One impact of a neutral 25 eV He atom on pristine W(100) (incident along the normal, on a line that passes 1.41 Å from W at the top and 1.74 Å from W at the top, slab at 0 K, at the moment of the greatest force on the projectile) was studied in r2SCAN (remark: not checked against measurements; one trajectory, not a mean), where its potential energy (relative to the slab at rest and the projectile far away) equals 20.17 eV. One impact of a neutral 35 eV Ar atom on bare Si(100)-p(2×2) surface with asymmetric dimers (incident along the normal, on a line that passes 1.79 Å from Si at the top and 0.84 Å from Si 1.4 Å below the top, slab at 0 K, at the moment of the greatest force on the projectile) was studied in r2SCAN (remark: not checked against measurements; one trajectory, not a mean), where its potential energy (relative to the slab at rest and the projectile far away) equals 11.69 eV. One impact of a neutral 14.3 eV Xe atom on pristine Pt(111) (target at 0 K, bombarded at 45° to the normal, line of incidence 0.70 and 1.57 Å from two Pt atoms in the top surface plane, when the incident particle experiences the largest force) was studied in RPBE on r2SCAN geometries (remark: not checked against measurements; one trajectory, not a mean), where its potential energy (relative to the slab at rest and the projectile far away) equals 8.44 eV.